{"formula": "TaSi2", "sg": "#180", "case": "isolated [10-10] wire in vacuum, 0.58 nm in diameter,, wire stoichiometry Ta5Si10, 15-atom 1D unit cell, alternative spin state, summed moment 0.18 μB/cell, max. local moment 0.04 μB", "xc": "DFT (r2SCAN)", "remark": "partly reconstructed from the ideal cut", "total energy relative to the non-spin-polarised solution (per cell of 15 atoms) [eV]": -0.004}